{"formula": "decomposition of the HCl adsorbate to Cl and H adatoms on mixed Al/Ru-terminated RuAl(110)", "xc": "RPBE//rev-vdW-DF2", "remark": "not checked against measurements", "reaction energy relative to isolated adsorbed species, without coadsorbate interactions [eV]": -1.47}
{"formula": "F/CoSi₂(110) with Co/Si termination, F present as an atomic layer", "case": "θ_F = 9.9 atoms/nm²", "xc": "BEEF-vdW on rescaled rev-vdW-DF2 geometries", "remark": "the same calculation in rev-vdW-DF2 missed its lab check on pure metals; the layer reconstructs the surface, and other reconstructions may be lower; metastable, as a structure with a displaced host atom lies lower", "integral adsorption energy per F atom relative to gaseous HF − ½ H₂, negative if exothermic [eV]": -1.04}
{"formula": "reaction Ru(CH2CHCH2)2(cod)* → Ru(CH2CHCH2)(CH2CHCH)(cod)* + H* on Ru(0001) precovered with 1.9 CH2CHCH2 per nm²", "case": "1.59 nm² cell, cod: 1,5-cyclooctadiene", "xc": "r²SCAN+rVV10//rev-vdW-DF2", "remark": "the same calculation in rev-vdW-DF2 missed its lab check on clean surfaces' barriers; any barrier to entering the layer is left out", "ETS − E(gas-phase reactant) [eV]": -1.47}
{"formula": "gas-phase ion-pair formation e⁻ + W(CO)4(PMe3) → W(CO)3(PMe3)⁻ + CO⁺ + e⁻", "xc": "PBE0-D3(BJ)//ωB97X-D3(BJ)", "remark": "not checked against measurements", "minimum energy thermochemically required for the reaction at 0 K [eV]": 14.75}
{"formula": "am-In₂O₃", "case": "O atom (bonded to 4 In; 3.86 Å from the defect) at an O vacancy (charge +2; the missing O was bonded to 4 In; nearest metals In at 2.2 Å, In at 2.6 Å, In at 2.7 Å, In at 2.8 Å and In at 3.6 Å)", "xc": "HSE06 on r²SCAN geometries", "remark": "such values missed their lab check; a learned potential made the glass; includes a lasting rearrangement of the glass", "NQCC C_Q for ¹⁷O [MHz]": -2.08}
{"formula": "polar orthorhombic (Pca21) Hf0.5Zr0.5O2", "case": "(101) film at 0% biaxial strain, one quasi-random Hf16Zr16O64 cell, uniform polarization reversal with oxygen crossing the cation planes, through Pbcm", "xc": "r²SCAN+rVV10", "volume per cation at the transition state [Å^3]": 32.97, "calculated energy gap (at the transition state) [eV]": 4.66}
{"formula": "α-quartz SiO2", "sg": "P3221", "case": "interstitial Ir, charge +2, spin 1/2, about C1 symmetry, nucleus: O with 2 Si at 1.61 to 1.62 Å, 3.5 Å from the atom with the most spin", "xc": "HSE", "isotropic ¹⁷O hyperfine constant A_iso [MHz]": -1.55, "¹⁷O dipolar hyperfine coupling T (A∥ = a_iso + 2T) [MHz]": -0.98, "nuclear quadrupole coupling constant of ¹⁷O [MHz]": -5.37, "electric field gradient asymmetry parameter": 0.10, "site spin magnetisation (Voronoi-cell integration) [electrons]": 0.009, "site-projected net spin of p character (PAW sphere) [electrons]": 0.003}
{"formula": "Si(111), with one H on each top Si atom", "case": "etch step (*Si)2SiI2 + I2(g) → (*Si)SiI3 + *SiI (I2 breaking the Si-Si back bond; once the site has reacted with 1 HI), 1.15 nm² cell", "xc": "RPBE//r²SCAN+rVV10", "remark": "not checked against measurements", "reactant adsorption energy (negative if bound) [eV]": 0.03}